DFT results

When an In atom (neighbours O at 2.06, 2.12, 2.20 and 2.21 Å; H at 1.79 Å; nearest metal Zn at 3.25 Å; 1.79 Å from the defect) at an O vacancy holding one H (charge +1; as H on metal; the missing O was bonded to 4 In; nearest metals In at 2.1 Å, In at 2.2 Å, In at 2.4 Å, In at 2.8 Å and Zn at 3.7 Å) in non-crystalline In-Zn oxide of metal composition In:Zn = 2:1 is calculated with r²SCAN ΔSCF (remark: not checked against measurements; a learned potential made the glass; the structure isn't a minimum in HSE06; without the cell's charged background, about 0.2 eV higher per unit of positive charge), the In 3d core-level shift (CLS) from the mean In binding energy in the pristine film is 0.23 eV.
We ran HSE06 ΔSCF on r²SCAN geometries on an In atom (with a share of the trapped electrons; neighbours O at 2.15, 2.31 and 2.47 Å; nearest metal In at 2.91 Å; 2.2 Å from the defect) at an O vacancy holding one H (charge -1; as H on metal; the missing O was bonded to 4 In; nearest metals In at 2.0 Å, In at 2.2 Å, In at 2.3 Å, In at 2.4 Å and Zn at 3.3 Å) in amorphous In-Zn oxide (In:Zn = 5:1) (remark: not checked against measurements; a learned potential made the glass; it may ionize in a larger cell; metals trap two of the electrons, and in HSE06 such forms are almost never as stable as charge +1; without the cell's charged background, about 0.2 eV higher per unit of positive charge) and found that its In 3d core-level shift (CLS) from the mean In binding energy in the pristine film is -0.35 eV.
When an In atom (with a share of the trapped electrons; neighbours O at 2.21, 2.29, 2.35, 2.39 and 2.44 Å; nearest metal In at 3.02 Å; 3.25 Å from the defect) at an O vacancy holding one H (charge -1; as H on metal; the missing O was bonded to 2 In, 1 Ga and 1 Zn; nearest metals Zn at 1.8 Å, Ga at 2.0 Å, In at 2.2 Å, In at 2.6 Å and In at 3.3 Å) in a-InGaZnO (In:Ga:Zn = 3:2:1) is calculated with HSE06 ΔSCF on r²SCAN geometries (remark: not checked against measurements; a learned potential made the glass; it may ionize in a larger cell; metals trap two of the electrons, and in HSE06 such forms are almost never as stable as charge +1; includes a lasting rearrangement of the glass; without the cell's charged background, about 0.2 eV higher per unit of positive charge), the In 3d core-level shift (CLS) from the mean In binding energy in the pristine film is -0.29 eV.